We ran PBEsol with spin-orbit coupling on an NbOI2-type monolayer of TaOCl2 (relaxed from a polar start) (remark: not checked against measurements; it has no polar well) and found that its valence band maximum relative to the vacuum above (at S) is -5.607 eV and its conduction band minimum relative to the vacuum above (at Y) is -4.842 eV.

When NiAl growth by thermal ALD on aluminum-terminated NiAl(100) from NiCl2, then the aluminum precursor Al(N(CH3)2)3 and finally H2 (doses: 10 Pa for 2 s then 100 Pa for 10 s then 100 Pa for 10 s, with 5 s purges) is calculated with a mean-field microkinetic model on optB88-vdW//rev-vdW-DF2 (worse than guessing on published processes) (remark: this model missed its lab check; growth may be false or begin too cold, as the functionals may put it too far downhill; growth from the precursor alone may be false; saturation is unsure, as dense layers rebuild the surface; self-limited growth, with solid C favoured; not yet steady), the net Al growth per cycle (200 °C) is 0.93 atoms/nm² and the net Ni growth per cycle (200 °C) is 1.1 atoms/nm².

When a surface Ga atom (bonded to 4 O; 4.7 Å below the adsorbate-free surface's top heavy atom) beside the adsorbed product of the step O-H* + O-AlCl2* → (O)2AlCl* + HCl (earlier: AlCl3 monomer binds at O-H and loses Cl as HCl) on amorphous InGaZnO4 with 6.9 OH groups/nm² (coverage 0.86 per nm²) is calculated with HSE06 ΔSCF on r2SCAN+rVV10 geometries (remark: its lab check passed, but had no case like this; one small patch, and a learned potential made the glass; the surface is metastable, as it has a lower form; the product may have lower forms), the core-level Ga 2p3/2 binding-energy shift (relative to the substrate's own line) is -0.20 eV.

We ran r2SCAN on As on Si's site next to interstitial F in diamond cubic Si [Fd-3m] (net spin 0 μB at charge +2 and 1 μB at charge +1) (remark: one charge is never the lowest (negative U); the pair isn't bound at some charges; such barriers missed their lab check, and real ones can be far lower) and found that its classical capture barrier from the configuration-coordinate curves (hole capture at charge +1) is 0.04 eV.

When vacancy-assisted Fe migration in Ta2C (ditantalum carbide) [P-3m1, trigonal] (on Ta's site, paired with a vacancy of Ta) is calculated with RPBE on r2SCAN geometries (remark: not checked against measurements; activation energies built on it missed their lab check), the migration barrier (within the (001) plane) is 2.89 eV, the upper bound on the migration barrier (in all three dimensions) is 4.30 eV and the top of the highest hop in which the guest moves (above the lowest guest-vacancy pair) is 2.46 eV.

We ran rev-vdW-DF2 on solid Er(C2H12B2N)3(thf) (C2H12B2N has SMILES [BH3-][N+]([BH3-])(C)C) (molecular crystal, space group Pca21, 8 formula units per primitive cell, an ordered model of a disordered crystal) and found that its density is 1.370 g/cm³, its shortest lattice constant is 10.214 Å, its middle lattice constant is 20.248 Å and its longest lattice constant is 21.317 Å.

We ran r2SCAN on HSE06 geometries on the complex formed by a H interstitial defect and Cl on the O site (H_i–Cl_O) in monoclinic zirconium(IV) oxide [P2_1/c, monoclinic] (charge +1, spin 1/2, on the O site with 3 Zr at a mean 2.09 Å, about C1 symmetry, nucleus: O with 4 Zr at 2.14 to 2.27 Å, 2.2 Å from the atom with the most spin) (remark: this charge is never the stable one; in a test radical the isotropic part was over 25% off the all-electron value) and found that its isotropic ¹⁷O hyperfine coupling a is -0.33 MHz and its axial ¹⁷O hyperfine coupling b (A∥ = a + 2b) is -2.59 MHz.

We ran r2SCAN on HSE06 geometries on Be on C's site next to Ge on C's site in C [Fd-3m] (charge -1, spin 1/2, about C3v symmetry, nucleus: C with 3 C at 1.51 to 1.53 Å and 1 Be at 1.61 Å, 2.52 Å from the atom with the most spin, mean of 3 alike) (remark: in a test radical the isotropic part was over 25% off the all-electron value) and found that its isotropic ¹³C hyperfine coupling a is 25.3 MHz and its axial ¹³C hyperfine coupling b (A∥ = a + 2b) is 8.73 MHz.

When the complex formed by a H interstitial defect and Mg on the Si site (H_i–Mg_Si) in 4H-carborundum (in its lowest form at each charge) is calculated with r2SCAN (remark: not checked against measurements), the lowest principal value of the elastic dipole (positive if it expands the crystal) (charge 0) is 10.2 eV, the middle principal value of the elastic dipole (positive if it expands the crystal) (charge 0) is 12.9 eV and the highest principal value of the elastic dipole (positive if it expands the crystal) (charge 0) is 19.0 eV.

When beryllium and zirconium co-doped zinc blende GaN, 4.17 at.% Be and 4.17 at.% Zr on the cation sublattice (stress-free, one quasi-random Ga44Be2Zr2N48 cell) is calculated with HSE06 on r2SCAN+rVV10 geometries (remark: this method missed its lab check), the computed band gap (counting any defect levels) is 3.06 eV.

When an O atom (bonded to 2 In and 1 Zn at 1.93 to 2.11 Å) in amorphous oxide of In and Zn in the atomic ratio 5:1 (defect-free, quenched sample 7) is calculated with r2SCAN (remark: such values missed their lab check; a learned potential made the glass), the quadrupole coupling C_Q of ¹⁷O is 5.62 MHz and the field-gradient asymmetry η is 0.21.

When an O atom (bonded to 1 In and 2 Ga; to 2 In and 2 Ga without the defect; 2.50 Å from the defect) at an O vacancy holding one H (charge -1; as H on metal; the missing O was bonded to 1 In and 3 Zn; nearest metals In at 1.6 Å, Zn at 2.0 Å, Zn at 2.0 Å, Zn at 2.2 Å and Zn at 3.1 Å) in amorphous mixed oxide of indium, gallium and zinc in the atomic proportions 2:1:3 is calculated with LAK on r2SCAN geometries (remark: such values missed their lab check; a learned potential made the glass; it may ionize in a larger cell; metals trap two of the electrons, and in HSE06 such forms are almost never as stable as charge +1; the sign means little, as η is near 1), the quadrupole coupling C_Q of ¹⁷O is -4.05 MHz.

When N on the O site (NO) in ZrSiO4 (zirconium(IV) silicate) [I4_1/amd, tetragonal] (charge +3, spin 1, about C1 symmetry, nucleus: Zr with 8 O at 2.02 to 2.71 Å, 3.68 Å from the atom with the most spin) is calculated with PBEsol on HSE06 geometries (remark: this charge is never the stable one; a lower, rearranged state exists), the quadrupole coupling eQVzz/h of ⁹¹Zr is -49.3 MHz and the net spin on the atom (in its Voronoi cell) is 0.009 electrons.

We ran r2SCAN+rVV10 on the reaction Ti* + 4 F* + 3 Ga(NMe2)3(g) → Ti vacancy + TiF(NMe2)3(g) + 3 GaF(NMe2)2(g) at a top Ti atom (originally bonded to 4 O and 2 F) on fluorinated anatase TiO2(101), with 10.3 F per nm² (1.16 nm² cell) (remark: this method missed its lab check on which materials etch) and found that its overall reaction energy per atom removed is 4.26 eV.

When Be on the Sn site (BeSn) in rutile tin(IV) oxide (charge -2, Be relaxed off the site, no free-carrier scattering, 1e20 defects/cm³, averaged over directions) is calculated with HSE06 (partly with r2SCAN force constants) + T-matrix and Boltzmann transport (remark: the same calculation in r2SCAN missed its lab check on dopants that give free carriers), the lattice thermal conductivity at 300 K (with only the defect's mass change) is 40.5 W/(m K).

We ran DLPNO-CCSD(T)/CBS//B3LYP-D4 plus ωB97M-V/SMD solvation on the aqueous cleavage of the Si-H bond of SiH2(NH2)-H (a cluster model of hydrogen-rich nitride or polysilazane) by HF (3 further explicit waters, etchant at 1 mol/L, an alternative to the lowest path found, associative path) (remark: this method missed its lab check) and found that its Gibbs energy barrier at 25 °C (largest rise from the reactants or any minimum reached first) is 120.1 kJ/mol.

When the reaction Ti(N(CH3)2)4* + H* → Ti(N(CH3)2)3* + HN(CH3)2* on Si-terminated C54-TiSi2(111) precovered with 13.2 H per nm² (1.82 nm² cell) is calculated with harmonic transition-state theory on rev-vdW-DF2 (remark: this method missed its lab check on clean surfaces' barriers; the surface itself rearranges; the layer rearranges into a lower form than its reference; the layer has a lower arrangement that the search missed; the search may have missed a lower arrangement of the layer; may include a further rebuilding of the surface; may be too fast, as any rise to the separated fragments isn't counted), the log10 of the forward rate constant in s⁻¹ (200 °C, per site at unit coverages) is -7.0, the log10 of the forward rate constant in s⁻¹ (300 °C, per site at unit coverages) is -3.6 and the log10 of the forward rate constant in s⁻¹ (400 °C, per site at unit coverages) is -1.1.

We ran LAK ΔSCF on r2SCAN geometries on an In atom (with a share of the trapped electrons; neighbours O at 2.14, 2.20, 2.22, 2.30 and 2.53 Å; nearest metal In at 2.93 Å; 2.17 Å from the defect) at an O vacancy holding one H (charge -1; as H on metal; the missing O was bonded to 2 In and 2 Zn; nearest metals In at 1.9 Å, Zn at 2.1 Å, Zn at 2.1 Å, In at 2.2 Å and Zn at 3.5 Å) in amorphous oxide of In and Zn in the atomic ratio 1:2 (remark: not checked against measurements; a learned potential made the glass; it may ionize in a larger cell; metals trap two of the electrons, and in HSE06 such forms are almost never as stable as charge +1; without the cell's charged background, about 0.2 eV higher per unit of positive charge) and found that its core-level In 3d binding-energy shift (relative to its element's mean in the defect-free film) is -0.82 eV.

We ran TASK on an O vacancy near the interface of SiO2 on 4H-SiC(1-100) (2.0 Å into the amorphous SiO2 from interface 1, at a site bonded to 2 Si) (remark: one site in one model; a nearby site is lower; a lower state of another sort isn't counted; the carrier is trapped on other atoms nearby; the same calculation in HSE06 missed its lab check) and found that its effective correlation energy U (charge 0) is 3.78 eV and its effective correlation energy U (charge -1) is 0.97 eV.

When Co diffusion along the (10-12)[1-210] symmetric tilt grain boundary in hcp Ru is calculated with RPBE (remark: the same calculation in r2SCAN missed its lab check; may depend on the cell's width), the activation energy in the easiest direction minus the bulk's is -0.94 eV and the activation energy in the easiest direction minus the bulk's, plus the segregation energy is -1.40 eV.

When the elementary step SiBr3CH3* → SiBr3* + CH3* over silicon-terminated ZrSi2(021) indexed with c < a < b is calculated with RPBE//rev-vdW-DF2 (remark: not checked against measurements), the reaction energy (each species adsorbed separately) is -0.73 eV.

We ran r2SCAN on r2SCAN+rVV10 geometries on hexagonal 2H-MoS2 (P63/mmc) with Mo sites 4.17% occupied by Zr (7.7×10²⁰ dopants/cm³) (bulk layered crystal, periodic array of neutral dopants, at the undoped r2SCAN+rVV10 lattice, no spin-orbit coupling) (remark: not checked against measurements) and found that its computed band gap of the undoped host is 1.030 eV.

We ran r2SCAN on ordered Sn-for-W substitution (1 per 16 W sites) in W (wolfram) [Im-3m, cubic] (neutral W15Sn cell of symmetry Pm-3m, in tension along [100], other stresses relaxed) and found that its strain energy (at 15% tensile strain) is 248.8 meV/atom, its strain energy (at 17.5% tensile strain) is 304.7 meV/atom and its strain energy (at 20% tensile strain) is 357.1 meV/atom.

We ran RPBE//rev-vdW-DF2 on Ta(CH2)_ad on N-term. ε-TaN(10-11) (remark: the same calculation in rev-vdW-DF2 missed its lab check) and found that its formation energy (against Ta(s), CH4(g) and H2(g)) is 1.74 eV.

We ran LAK ΔSCF on r2SCAN geometries on an In atom (with a share of the trapped electrons; neighbours O at 2.12, 2.23, 2.25 and 2.28 Å; H at 2.03 Å; nearest metal Ga at 2.76 Å; 1.98 Å from the defect) at an O vacancy with one H 2.8 Å away (charge -1; as H on metal; the missing O was bonded to 3 In and 1 Ga; the metals nearest to the vacant site are Ga at 1.4 Å, In at 2.0 Å, In at 2.5 Å, In at 3.6 Å and Ga at 3.9 Å) in amorphous mixed oxide of indium, gallium and zinc in the atomic proportions 3:1:1 (remark: not checked against measurements; a learned potential made the glass; metals trap two of the electrons, and in HSE06 such forms are almost never as stable as charge +1; without the cell's charged background, about 0.2 eV higher per unit of positive charge) and found that its core-level In 3d binding-energy shift (relative to its element's mean in the defect-free film) is -0.22 eV.

When the aqueous equilibrium [GeF(H2O)2]⁺ + F⁻ ⇌ [GeF2(H2O)] + H2O is calculated with r2SCAN-D4/SMD//B3LYP-D4 with no outer waters (remark: the same calculation in ωB97M-V/SMD missed its lab check; the method's mean absolute error on like measurements is 10.1 log units), the log10 of the binding constant at 25 °C is 25.6.

When the complex formed by La on the Hf site and F on the O site (LaHf–FO) in monoclinic hafnium(IV) oxide [P2_1/c, monoclinic] (charge -1, spin 1/2, on the O site with 3 Hf at a mean 2.08 Å, about C1 symmetry, nucleus: Hf with 7 O at 2.05 to 2.23 Å, 3.54 Å from the atom with the most spin) is calculated with DD-PBE0 on HSE06 geometries (remark: this charge is never the stable one), the net spin on the atom (in its Voronoi cell) is 0.011 electrons.

When intact adsorbed Ta(OEt)5 on hydroxylated α-Al2O3(0001) surface with 15.3 bridging OH groups per nm² (coverage 0.73 per nm²) is calculated with r2SCAN on r2SCAN+rVV10 geometries, the shift of the vacuum level by the adsorbate (relative to the adsorbate-free surface) is -0.13 eV.

When a random distribution of Sn on the Al sublattice of RuAl (ruthenium monoaluminide) [Pm-3m, cubic] (25.0 per 100 lattice sites, or 50% of the Al sites) is calculated with PBEsol, the typical distance from Al to the nearest Al is 3.01 Å, the typical distance from Al to the nearest Sn is 3.06 Å, the typical distance from Al to the nearest Ru is 2.60 Å, the typical distance from Sn to the nearest Sn is 3.11 Å, the typical distance from Sn to the nearest Ru is 2.65 Å and the typical distance from Ru to the nearest Ru is 3.03 Å.

We ran r2SCAN+rVV10 on one He atom in a-La2Si2O7 (at one cell's lowest site, centred 2.43 Å from the nearest atom of the undisturbed glass, closest contact He to O 2.54 Å, at rest) (remark: a learned potential made the glass) and found that its Bader charge of He is -0.02 e, its largest displacement of an atom of the glass is 0.15 Å and its strain energy of the glass is 0.02 eV.

We ran harmonic transition-state theory on r2SCAN+rVV10//rev-vdW-DF2 on the reaction Cu(cod)* → Cu(cyclo[CCH2CH2CHCHCH2CH2CH])* + H* on Al/Cu-terminated θ-CuAl2(101) (cod: 1,5-cyclooctadiene) (remark: the same calculation in rev-vdW-DF2 missed its lab check on barriers) and found that its log10 of the forward rate constant in s⁻¹ (200 °C) is 2.9, its log10 of the forward rate constant in s⁻¹ (300 °C) is 4.6, its log10 of the forward rate constant in s⁻¹ (400 °C) is 5.8 and its log10 of the backward rate constant in s⁻¹ (300 °C, per site at unit coverages) is 2.9.

When Ta segregant at the coincidence interface between Rh(111) and β-Si3N4(0001) (one solute atom per 1.56 nm², matched at 25:3 surface cells, rotated by 30°, Si3N4 strained by 2% and 2%) is calculated with r2SCAN (remark: this method missed its lab check; an idealized interface, with no sites tried inside the Si3N4; the host has moments that may be an artifact; the fracture surfaces are metastable; includes a transfer of charge that parted faces wouldn't have), the Rice-Wang change in the work of separation per solute atom (negative if embrittling) (solute on the Si3N4 fracture surface) is 2.89 eV and the change in the work of separation per area (solute on the Si3N4 fracture surface) is 0.30 J/m².